{"compound": "amorphous phase of InGaZnO4 (270 K/ps quench)", "system": "O atom (neighbours In at 2.03 Å (which has 5 O), In at 2.07 Å (5 O), In at 2.10 Å (6 O); 2.58 Å from the defect) at an O vacancy holding one H (charge +1; as H on metal; the missing O was bonded to 1 In and 3 Zn; nearest metals Zn at 1.9 Å, Zn at 2.3 Å, In at 2.6 Å, Zn at 2.9 Å and Ga at 3.2 Å)", "method": "LAK ΔSCF on r2SCAN geometries", "remark": "not checked against measurements; a learned potential made the glass; includes a lasting rearrangement of the glass; without the cell's charged background, about 0.2 eV higher per unit of positive charge", "core-level O 1s binding-energy shift (relative to its element's mean in the defect-free film) [eV]": -0.72}
{"compound": "amorphous In-Ga-Zn oxide (In:Ga:Zn = 4:2:3)", "system": "O atom (bonded to 1 In and 2 Ga; 3.34 Å from the defect) at an O vacancy (charge +2; the missing O was bonded to 2 In, 1 Ga and 1 Zn; nearest metals Zn at 2.0 Å, In at 2.2 Å, Ga at 2.3 Å, In at 2.6 Å and Zn at 3.1 Å)", "method": "LAK on r2SCAN geometries", "remark": "such values missed their lab check; a learned potential made the glass", "quadrupole coupling C_Q of ¹⁷O [MHz]": 6.05}
{"compound": "SrNi4Sn2", "space_group": "I4/mcm", "system": "r2SCAN structure", "method": "r2SCAN + SOC + Boltzmann transport with a constant mean free path", "remark": "the same calculation in r2SCAN missed its lab check", "apparent carrier density from the size of the mean Hall coefficient at 295 K [×10²² cm⁻³]": 8.77, "Hall mobility at 295 K per nm of mean free path [cm²/(V s)]": 0.462}
{"compound": "gaseous BCl3(NMe3)", "system": "name: trichloro(trimethylamine)boron", "method": "B2GP-PLYP-D3(BJ)//ωB97X-D3(BJ)", "remark": "not checked against measurements; the ion is at best metastable", "anion vertical detachment energy (the anion is in loosely held pieces) [eV]": 1.85}
{"compound": "(001) face of silicon (2×1 structure, rest of the surface covered with H)", "system": "band of the bend of SiH bonded to Ge and two Si (2 modes per cell) at the reacting site after the step Cl* + H* → HCl(g) (with one atom from each of two neighbouring top atoms that aren't dimerised (SiH-Cl and GeH-H); each site atom also has an outer H), 2.4 nm² cell", "method": "r2SCAN+rVV10", "remark": "not checked against measurements; this method's intensities are noisy on Si and Ge, and weak ones by twofold or more; the product may have lower forms", "infrared intensity (per cell, field normal to the surface) [km/mol]": 0.1}
{"compound": "pristine RuAl(110)", "system": "C atom (bonded to H and 2 C, and to 2 Ru of the surface; one of 2 alike) of intact adsorbed CoCp2, coverage 1.00 per nm²", "method": "r2SCAN ΔSCF on r2SCAN+rVV10 geometries", "remark": "not checked against measurements; partly dissociated, with a bond stretched by over 18%; at best metastable, as a reacted form is lower", "core-level C 1s binding-energy shift (relative to C bonded to 4 H in gaseous CH4, after adding the adsorbate-free surface's work function) [eV]": -1.42, "initial-state part of the C 1s shift (relative to C bonded to 4 H in gaseous CH4, after adding the adsorbate-free surface's work function) [eV]": 3.01, "final-state (screening) part of the C 1s shift (relative to C bonded to 4 H in gaseous CH4, after adding the adsorbate-free surface's work function) [eV]": -4.43}
{"compound": "hydroxylated (-111) face of monoclinic-phase HfO2 bearing 2.3 terminal and 2.3 bridging OH groups per square nanometer", "system": "C atom (bonded to H and 2 C) of intact adsorbed acetylacetone (enol), coverage 0.76 per nm²", "method": "HSE06 ΔSCF on r2SCAN+rVV10 geometries", "remark": "not checked against measurements; at best metastable, as a reacted form is lower; a bond of the surface opens", "core-level C 1s binding-energy shift (relative to C bonded to H and 2 C in gaseous Hacac) [eV]": -1.30}
{"compound": "gaseous GaCl(NH2)2", "system": "name: diamidochlorogallium", "method": "r2SCAN-D4//ωB97X-D3(BJ)", "remark": "this method's mean absolute error is over its lab check's limit", "vertical ionization energy [eV]": 9.09}
{"compound": "AlMe2(OiPr) adsorbed on TiN(111), with a full layer of NH in the places of the next N", "system": "coverage 1.08 per nm², intact", "method": "vdW-DF2", "remark": "not checked against measurements; an idealized termination; counts from the monomer, though the vapour can be largely dimers", "adsorption energy (negative if bound) [eV]": -0.80}
{"compound": "elementary step CF2* + * → CF* + F* on Rh(111)", "method": "rev-vdW-DF2", "remark": "this method missed its lab check", "activation barrier from the adsorbed reactant [eV]": 0.38}
{"compound": "BuNH2 adsorbed on bare θ-TaN(0001), ending in Ta", "system": "coverage 1.12 per nm², intact", "method": "r2SCAN+rVV10", "remark": "the surface is metastable, as it has a lower form", "net Bader charge on the adsorbate [e]": -0.05, "work function change on adsorption [eV]": -1.43}
{"compound": "hydroxylated α-Al2O3(0001), with 15.3 bridging OH per nm²", "system": "loss peak (mostly the O-H stretch of hydrogen-bonded OH bonded to two Al; the lower in wavenumber of 2 such) in the infrared difference spectrum (after less before, reacting groups only, field normal to the surface, 20 cm-1 line width) of the step O-H* + O-MoF5* → (O)2MoF4* + HF (earlier: MoF6 binds at O-H and loses F as HF), 1.4 nm² cell", "method": "r2SCAN+rVV10", "remark": "not checked against measurements; the product may have lower forms", "infrared intensity lost (per cell, as that of one line of the same height) [km/mol]": 52}